formula & system & functional & remark & result \\
\hline
decomposition of surface-bound HCOOH to surface-bound COOH and H on Rh(111) with 9.9 coadsorbed F atoms per nm² & slab area 1.01 × 10⁻¹⁴ cm² per cell & rev-vdW-DF2 & the barrier may be too high, as the path starts above the reactants' lowest state & TS C···H distance (bond cleavage) 1.32 angstrom; imaginary frequency of the transition state (magnitude, rigid slab) 107 cm-1; net atomic Bader charges summed over the adsorbate in the transition state 0.17 e; change in forward activation energy on including zero-point energy -0.12 eV \\
reaction Ru(acac)2(CO)2* + O* → Ru(CH3C(O)CHC(CH2)O)(acac)(CO)2* + OH* on Ru(0001) precovered with 5.0 O per nm² & 1.59 nm² cell, acac: acetylacetonate & rev-vdW-DF2 & - & TS C···H distance (bond cleavage) 1.43 angstrom; H···O distance in the TS geometry (bond making) 1.18 angstrom; imaginary frequency of the transition state (magnitude, rigid slab) 1131 cm-1; net atomic Bader charges summed over the adsorbate in the transition state -1.28 e; change in forward activation energy on including zero-point energy -0.12 eV \\